Crystal  Case  Method  Remark  Average ion-clamped dielectric constant ε∞
P42/nmc-phase Hf0.5Zr0.5O2 whose cation sites are 6.25% V and whose anion sites are 3.12% N  0 GPa, Hf15Zr15V2O62N2 quasirandom supercell, single configuration  HSE06  not checked against measurements; the tetragonal cell is distorted, and is tetragonal only on average; the cell is held, and may deform if free  4.73
tetragonal (P42/nmc) HfO2 with Si on 6.25% of the cation sites  clamped to the polar phase's (001) plane at -2% biaxial strain, in its own lowest orientation, one quasi-random Hf30Si2O64 cell  r²SCAN  not checked against measurements; the tetragonal cell is distorted, and is tetragonal only on average  4.57
ZrO2 (Pca2₁) doped with Ce at 6.25% of the cation sublattice  0 GPa, Zr30Ce2O64 quasirandom supercell, single configuration  HSE06  not checked against measurements  4.75
polar orthorhombic (Pca21) Hf0.5Zr0.5O2 with Y on 12.5% of the cation sites and compensating vacancies on 3.12% of the O sites  (111) film, biaxial strain ε = +2%, one quasi-random cation arrangement in a Hf14Zr14Y4O62 cell  r2SCAN+rVV10  not checked against measurements; the polar phase is strongly distorted  4.72
monoclinic (P21/c) Hf0.5Zr0.5O2 with Sb on 18.8% of the cation sites and compensating vacancies on 4.69% of the O sites  stress-free, one quasi-random Hf13Zr13Sb6O61 cell  r2SCAN+rVV10  not checked against measurements  5.01
P42/nmc Hf0.5Zr0.5O2 containing 12.5 cation% W and compensating cation vacancies on 6.25% of the cation sites  0 GPa, Zr14Hf12W4O64 quasirandom supercell, single configuration  HSE06  not checked against measurements; the tetragonal cell is distorted, and is tetragonal only on average  4.59
tetragonal (P42/nmc) Hf0.5Zr0.5O2 with Ti on 6.25% of the cation sites  clamped to the polar phase's (111) plane at -3% biaxial strain, in its own lowest orientation, one quasi-random Hf15Zr15Ti2O64 cell  r2SCAN+rVV10  not checked against measurements; the tetragonal cell is distorted, and is tetragonal only on average  4.88
P42/nmc Hf0.5Zr0.5O2 containing 12.5 cation% P and compensating cation vacancies on 3.12% of the cation sites  0 GPa, Zr14Hf13P4O64 quasirandom supercell, single configuration  r2SCAN+rVV10  not checked against measurements; the tetragonal cell is distorted, and is tetragonal only on average  4.55
tetragonal (P42/nmc) ZrO2 with Ba on 3.12% of the cation sites and Ta on 6.25% of the cation sites  stress-free, one quasi-random Zr29Ta2BaO64 cell  r²SCAN  not checked against measurements; the tetragonal cell is distorted, and is tetragonal only on average  5.01
charge-compensated Ba-doped tetragonal ZrO2 (P42/nmc) with Ba on 3.12% of cation sites and vacancies on 1.56% of O sites  +1% biaxial strain relative to the polar phase's (111) plane, lowest-energy orientation for this phase, one Zr31BaO63 SQS cell  PBEsol  not checked against measurements; the tetragonal cell is distorted, and is tetragonal only on average  5.50
orthorhombic Pca2_1 Hf0.5Zr0.5O2 with Gd and Sc on 6.25% and 6.25% of the cation sites and compensating V_O on 3.12% of the O sites  0 GPa, Hf14Zr14Gd2Sc2O62 quasirandom supercell, single configuration  LDA  not checked against measurements; the polar phase is strongly distorted  5.22
tetragonal (P42/nmc) HfO2 with Sr on 3.12% of the cation sites and compensating vacancies on 1.56% of the O sites  clamped to the polar phase's (001) plane at -2% biaxial strain, in its own lowest orientation, one quasi-random Hf31SrO63 cell  r²SCAN  not checked against measurements; the tetragonal cell is distorted, and is tetragonal only on average  4.67